solution-phase exchange [MoO3(OH)]⁻ + C2H5NO2 ⇄ [MoO3(C2H4NO2)]⁻ + H2O (solvent: water), ligand, in any protonation state: acetohydroxamate
functional: PBE0-D3(BJ)/SMD//B3LYP-D4 with no outer waters
remark: not checked against measurements, and ωB97M-V/SMD's mean absolute error on binding constants is 8.1 log units
log10 of the equilibrium constant at 25 °C: 2.0

aqueous equilibrium [MoO3(OH)]⁻ + C4H6O6 ⇌ [MoO2(C4H4O6)(OH)(H2O)]⁻, ligand, in any protonation state: L-tartrate
functional: PBE0-D3(BJ)/SMD//B3LYP-D4 with 12 explicit outer waters
remark: not checked against measurements, and ωB97M-V/SMD's mean absolute error on binding constants is 1.8 log units
log10 of the equilibrium constant at 25 °C: 0.2